Computed values

Sc5In4Ga (P4/mmm) was studied in BEEF-vdW, where its density of states within about 0.4 eV of the Fermi energy equals 0.871 states/eV per atom.
A substitutional Ag impurity at the Ni site (site 1 of 2) in Al$_{6}$Cu$_{3}$Ni$_{2}$Pt (No. 99) (1-in-8 replacement) was studied in r2SCAN+rVV10, where its density of states within about 0.4 eV of the Fermi energy equals 0.230 states/eV per atom.
Within DFT-PBEsol, In substituting for Ge in Na2GeHfSe4 (P2/m) (1 in 4) (remark: doubtful) is found to have a total spin moment per cell of 0.325 Bohr magnetons and a maximum site-projected spin moment of 0.046 Bohr magnetons.
A neutral vacant S site (next to 1 Mo and 2 Ta) in MoTaS$_{2}$Se$_{2}$ (No. 26) (24-atom supercell) was studied in N12, where its density of states within about 0.4 eV of the Fermi energy equals 0.432 states/eV per atom.
A substitutional Pb impurity at the Ti site (10-fold site) in Cu$_{4}$Ti$_{3}$ (No. 139) (1-in-15 replacement) was studied in MACE-MPA-0 (machine-learned potential), where its substitution energy equals 1.70 eV.
The (010) surface of SrAgAl2Si (Imm2) (10.9 Å film) was studied in v2-sregTM, where its work function equals 3.68 eV.
Within optPBE-vdW, Mn$_{2}$CuGeO$_{6}$ (No. 146) is found to have a theoretical band gap of 0.00 eV.
Ir$_{5}$TiSc$_{4}$ (1 0 1) (No. 123) (12.2 Å thick layer) was studied in SCAN+rVV10 (remark: doubtful: it includes the strain energy of another functional's geometry), where its surface energy σ equals 2.89 J m-2.
Y4SiSbTe2 (P2/m) was studied in DFT-r2SCAN, where its length of lattice vector a equals 7.494 Å, its cell parameter along the b axis equals 4.301 Å, its cell parameter along the c axis equals 7.537 Å and its conventional-cell β equals 109.2 deg.
Within DFT-HSE06, Al$_{3}$ZnCo$_{2}$ (1 1 0) (No. 123) (8.1 Å thick layer) is found to have a theoretical band gap of 0.00 eV.
Ba2LaNbO6 (R-3) was studied in DSH, where its theoretical maximum bandgap in the neighbourhood of the Fermi energy equals 5.561 eV and its theoretical occupied-unoccupied gap equals 5.561 eV.
A substitutional Ga impurity at the Cd site (site 2 of 2) in Zn$_{3}$Cd$_{2}$MgSe$_{6}$ (No. 8) (1-in-6 replacement) was studied in PET-OMat-S (machine-learned potential), where its substitution energy equals 0.63 eV.
Within HSEsol, AgKSe (1 0 0) (No. 129) (13.3 Å thick layer) is found to have a theoretical lowest direct bandgap of 1.348 eV.
Within DFT-HSE06, a substitutional I impurity at the Se site (site 5 of 5) in Cd$_{3}$Mg$_{3}$Se$_{5}$Te (No. 156) (1-in-20 replacement) (remark: doubtful: it includes the strain energy of another functional's geometry) is found to have a substitution energy of 1.98 eV.
The (010) surface of NiAs-type IrSn (P63/mmc) (10.3 Å film) was studied in DFT-r2SCAN, where its average nearest-neighbor distance equals 2.648 Å, its height difference between the highest and lowest nuclei in the film equals 8.579 Å and its minimum distance between any two atoms equals 2.615 Å.
Within DFT-PBEsol, ZnLi$_{4}$N$_{2}$ (11$\bar{2}$0) (No. 166) (9.0 Å thick layer) is found to have a CBM depth below vacuum of 2.69 eV.
The (110) surface of TiRu5Al4 (P4/mmm) (6.4 Å film) was studied in HISS, where its density of states within about 0.2 eV of the Fermi energy equals 0.390 states/eV per atom.
In$_{4}$PAs$_{3}$ (10$\bar{1}$0) (No. 166) (3.4 Å thick layer) was studied in SG4 (remark: doubtful: it includes the strain energy of another functional's geometry), where its surface energy σ equals 0.61 J m-2.
Within MS-B86bl, Pt$_{4}$Rh$_{4}$Ti$_{3}$ScMg$_{4}$ (No. 111) (remark: doubtful: it includes the strain energy of another functional's geometry) is found to have a mixing energy relative to MgScRhPt and MgTiRhPt in the P$\bar{4}$2m structure of -5.817 meV per atom.
FeMgRb$_{2}$H$_{6}$ (11$\bar{2}$0) (No. 164) (6.0 Å thick layer) was studied in v2-sregTM, where its ionization potential equals 2.42 eV.
Within HSE12, a neutral Sc-on-La antisite in LaScGa2 (Fm-3m) (32-atom cell) is found to have a density of states within about 0.4 eV of the Fermi energy of 0.394 states/eV per atom.
Within DFT-HSE06, neutral interstitial H in Co$_{3}$Ti$_{7}$ (No. 186) (40-atom supercell) is found to have a density of states within about 0.4 eV of the Fermi energy of 0.791 states/eV per atom.
The neutral Na self-interstitial in Na$_{2}$Te$_{3}$Mo$_{3}$O$_{16}$ (No. 5) (24-atom supercell, referenced to the pure elements) was studied in DFT-r2SCAN (remark: doubtful: the cell isn't fully relaxed), where its defect formation enthalpy ΔH$_{f}$ equals -0.71 eV.
AgZr$_{2}$Hf (No. 123) was studied in SevenNet-0 (machine-learned potential) (remark: doubtful: it relaxed to a cell whose proportions differ from the given one's by over 8%), where its formation energy per atom equals -0.08 eV atom⁻¹.